Simulation summary

[DFT-r2SCAN] VSi2 (P6222), free-standing 0.35 nm thick (10-10) film, 5 atomic layers, both faces Si-terminated and cut 0.64 Å above the next Si layer (remark: magnetic here, unlike the bulk, perhaps spuriously; functionals differ widely on its moments): max. site magnetic moment = 1.06 Bohr magnetons, lowest site magnetic moment (largest moment taken as positive) = -0.02 Bohr magnetons, Σμ_i over all atoms in the 8-atom cell = 2.04 Bohr magnetons
[ωB97M-V//r2SCAN+rVV10] α-cristobalite SiO2(101) with 4.9 NH2 per nm², reaction BuSH → SBu* + H* (by S-H scission, opening one of the surface's Si-O bonds; BuSH = butanethiol), 1.63 nm² cell (remark: not checked against measurements; the slab has a lower form; the surface is metastable, as it has a lower form): ΔE, separated reactants → adsorbed products = 1.19 eV
[DFT-HSE06] interstitial H in amorphous Ga-Zn oxide (Ga:Zn = 2:1), 168-atom sample no. 5 (remark: a learned potential made the glass; not checked against measurements; the RPA puts such levels lower in energy): E_c − E(+1/-1) between the ground-state sites of the two charge states (q = -1: hydride only) = 0.27 eV, thermodynamic (+1/-1) level measured downwards from the conduction band minimum, with the site optimized separately for each charge state = 0.27 eV
[RPBE] Al vacancy on Ca-terminated I4/mmm Al4Ca(001), ideal cut, lowest-energy termination (remark: the same calculation in r2SCAN missed its lab check on pure metals' adatoms; uses lower magnetic states in which it wasn't relaxed; this ideal face wouldn't be stable in equilibrium): saddle-point energy for migration relative to the initial site = 2.06 eV, activation energy for diffusion (formation + migration), stoichiometric crystal at 300 °C = 3.07 eV
[rev-vdW-DF2] MoCl5 on Si-terminated tetragonal MoSi2(112) with 7.3 preadsorbed H atoms per nm², 1.24 nm² cell (remark: the layer rearranges into a higher form than its reference, and a lower one may exist; it may split as it lands): Bader charge on the adsorbate (net) = -1.41 e, ΔΦ (after minus before adsorption) = 0.78 eV, top harmonic vibrational frequency of the adsorbed species = 353 1/cm
[scalar-relativistic PBE0] an isolated pair of neutral Sc and Ni atoms, lowest electronic state found, head-on collision, by centre-of-mass energy (remark: not checked against measurements): internuclear separation at closest approach for E = 1000 eV = 0.510 Å, internuclear separation at closest approach for E = 3000 eV = 0.3442 Å
[DFT-r2SCAN] a-GaZnO (Ga:Zn = 1:5), O atom (bonded to 3 Zn; 3.26 Å from the defect) at an O vacancy holding one H (charge +1; as H on metal; the missing O was bonded to 4 Zn; nearest metals Zn at 1.7 Å, Zn at 2.1 Å, Zn at 2.7 Å, Zn at 2.7 Å and Ga at 3.2 Å) (remark: not checked against measurements; a learned potential made the glass; without the cell's charged background, about 0.2 eV higher per unit of positive charge; with the core hole its sign may differ): O 1s XPS binding energy shift (initial-state approximation) referenced to the mean of all O sites in the defect-free film = -0.78 eV, initial-state ΔBE(O 1s) vs. the same atom without the defect = -0.06 eV
[harmonic transition-state theory on RPBE//rev-vdW-DF2] reaction Ti(N(CH3)2)3(Cp)* + H* → Ti(N(CH3)2)2(Cp)* + HN(CH3)2* on Al-terminated γ-TiAl(110) (remark: only an estimate, as no saddle converged): log10 of the forward reaction rate per site in s⁻¹ at unit coverages and 200 °C = -6.8, log10 of the forward reaction rate per site in s⁻¹ at unit coverages and 300 °C = -3.5, log10 of the forward reaction rate per site in s⁻¹ at unit coverages and 400 °C = -1.2, log10 of the reverse rate coefficient in s⁻¹ per surface site at 300 °C, for unit coverages of the reacting species = -9.8
[DFT-PBEsol] LiTaO3 (R3c), LiNbO3-type structure, in shear on (11-20) along [1-100], other stresses relaxed (remark: past the first instability in r2SCAN): Cauchy shear stress τ under 17.5% shear deformation = 11.5 GPa, Cauchy shear stress τ under 19.2% shear deformation = 11.4 GPa, Cauchy shear stress τ under 21% shear deformation = 5.63 GPa
[r2SCAN+rVV10] wurtzite Al0.75Sc0.25N with Ga on 8.33% of the cation sites, stress-free, one quasi-random Al32Sc12Ga4N48 cell, single domain (remark: not checked against measurements): piezoelectric stress coefficient e33 = 2.12 C/m², piezoelectric stress coefficient e31 = -0.69 C/m², piezoelectric stress coefficient e15 = -0.28 C/m², piezoelectric modulus e31,f of a laterally clamped film = -1.76 C/m²
[RPBE//rev-vdW-DF2] *Al(CH3)2ClF → *Al(CH3)2Cl + *F on Al3Ta(110) (Al-terminated) (remark: the barrier may be too low, as DFT didn't follow the whole path): E_a from the adsorbed reactant = 1.20 eV
[r2SCAN on r2SCAN+rVV10 geometries] hydroxylated wurtzite ZnO(0001) with a bridging OH density of 5.6 × 10¹⁴ cm⁻², surface O atom (bonded to 2 H and Zn; donating 2 H bonds to O; 0.6 Å above the adsorbate-free surface's top heavy atom) beside reacted EtOH (split into C2H5O (on Zn) and H (on O)), coverage 0.92 per nm² (remark: the slab has an unscreened polarization field; other products may be lower): O Bader charge (ground state) = -1.34 e, Bader charge of O with the core hole (hole charge included) = -0.85 e
[LAK on r2SCAN geometries] amorphous InGaZnO4 of low density (5.24 g/cm³), In atom (bonded to 5 O at 2.08 to 2.30 Å), defect-free, quenched sample 5 (remark: such values missed their lab check, which had only other elements; a learned potential made the glass): ¹¹⁵In C_Q = -192 MHz
[r2SCAN + T-matrix and Boltzmann transport] zinc-blende InP (F-43m), Au on In's site, charge -2, no free-carrier scattering (remark: this method missed its lab check on dopants that give free carriers; the defect's scattering is probably a little low): κ_ph (T = 300 K, n_def = 1 × 10¹⁷ cm⁻³) = 63.4 W/m-K, lattice thermal conductivity at 300 K for a defect concentration of 1 × 10¹⁸ cm⁻³ = 58.2 W/m-K, lattice thermal conductivity (LTC) with 1 × 10^19 defects/cm^3 at T = 300 K = 43.2 W/m-K, lattice thermal conductivity κ_L (300 K, 1e20 defects/cm³) = 22.0 W/m-K, lattice thermal conductivity at 300 K for a defect concentration of 1 × 10²¹ cm⁻³ = 9.20 W/m-K
[transition-state theory on HSE06-D3(BJ)//r2SCAN+rVV10] amorphous Al2O3 with 7.2 OH per nm², MoO2Cl2 adsorbed on a full inhibitor layer of 1-octanethiol (bound by OctSH + OH* → C8H17S* + H2O; 4.5 per nm²), less one molecule per cell,, 1.11 nm² cell, gas at 10 Pa (remark: not checked against measurements; one patch of a glass that a learned potential made; the slab has a lower form; with estimated vibrations): log₁₀ of the equilibrium fractional surface coverage of the undissociated molecule at 400 °C, reactions excluded = -4.3
[optB88-vdW//rev-vdW-DF2] surface reaction SiH4* + F* → SiH3* + HF* on the Si-terminated (112) surface of tetragonal WSi2 (remark: the same calculation in rev-vdW-DF2 missed its lab check): E_act vs. separately adsorbed reactants = 2.08 eV
[r2SCAN on r2SCAN+rVV10 geometries] 2H-phase MoSe2 (P63/mmc) with 12.5% substitution of Nb for Mo (dopant density 2.0×10²¹ cm⁻³), bulk layered crystal, periodic array of neutral dopants, at the undoped r2SCAN+rVV10 lattice, no spin-orbit coupling (remark: the same calculation in HSE06 missed its lab check; the sampled k-points may miss some valleys): optical effective mass of the undoped host with the same number of holes in a jellium background = 1.07 m_0, unscreened ħω_p (undoped host, same hole concentration in jellium) = 1.61 eV
[r2SCAN ΔSCF on r2SCAN+rVV10 geometries] hydroxylated β-Ga2O3(010) surface with 5.8 terminal and 5.8 bridging OH groups per nm², surface Ga atom (bonded to 4 O; 3.4 Å below the surface's top heavy atom; one of 4 alike) (remark: its lab check passed, but had no case like this): ΔBE(Ga 2p3/2) vs. the substrate peak = 0.22 eV, ΔBE_initial(Ga 2p3/2) vs. substrate peak = 0.24 eV, relaxation contribution to the Ga 2p3/2 chemical shift with respect to the substrate peak = -0.02 eV
[PBEsol + transition-state theory with r2SCAN vibrations] Al adatom on Al/Cu-terminated D513 Cu2Al3(10-10), ideal cut, lowest-energy termination (remark: the same calculation in r2SCAN missed its lab check on pure metals' adatoms; this ideal face wouldn't be stable in equilibrium): log10 of the defect diffusion coefficient in cm²/s at 300 °C perpendicular to [010] = -8.1
[r2SCAN + transition-state theory with a kT/h prefactor] an O vacancy near the interface of amorphous HfO2 on amorphous InGaZnO4, 1.9 Å into the amorphous HfO2 from interface 1, total charge +2, reaction: H in the O vacancy + H on a nearby anion → the vacancy + H2 (remark: one path at one site in one model; not checked against measurements): log10 k_−1 (k_−1 in s⁻¹, reverse step, ZPE-corrected) at 125 °C = 8.0, log10 k_−1 (k_−1 in s⁻¹, reverse step, ZPE-corrected) at 400 °C = 10.2
[HSE06-D3//r2SCAN+rVV10] acetylacetone (enol) adsorbed on a free monolayer of WS2, coverage 0.72 per nm², intact (remark: not checked against measurements): electronic adsorption energy ΔE_ads, exothermic negative = -0.73 eV
[rev-vdW-DF2//r2SCAN+rVV10] clean Cu(111), inhibitor layer of trimethylamine (bound by NMe3 → C3H8N* + ½ H2), 1.48 nm² cell (remark: r2SCAN+rVV10 missed its lab check on layers' densities and losses; the full layer is unfavourable at 200 °C and 100 Pa; this layer may not form): reaction energy per added molecule from 2 to 2.7 per nm² = 0.52 eV, reaction energy per added molecule from 2.7 to 3.4 per nm² = 1.04 eV
[transition-state theory on optB88-vdW//r2SCAN+rVV10] clean Ru(0001), reaction [C2H3O2]* + Ru(chd)(CO)3 → [C2H3O2]Ru(chd)(CO)2* + CO (Ru(chd)(CO)3 = tricarbonyl(1,3-cyclohexadiene)ruthenium) at a full inhibitor layer of acetic acid (bound by AcOH → C2H3O2* + ½ H2; 7.6 per nm²), 1.57 nm² cell, gas at 10 Pa (remark: not checked against measurements; an unconfirmed saddle; with estimated vibrations): log10 of the net turnover frequency in s⁻¹ at 150 °C, neglecting competing reactions = -24.0, log10 of the net turnover frequency in s⁻¹ at 250 °C, neglecting competing reactions = -20.2, log10 of the net turnover frequency in s⁻¹ at 350 °C, neglecting competing reactions = -17.6
[ωB97M-V/C-PCM//B3LYP-D4] As-doped oxide etching by HF(aq) (cluster Si(OH)3-OAs(OH)2, Si-O bond broken), 3 further explicit waters, etchant at 1 mol/L, associative path (remark: this method missed its lab check; the change with temperature is unreliable): log10(k_Eyring/s⁻¹) per bond at 80 °C with 1 mol/L etchant = 4.1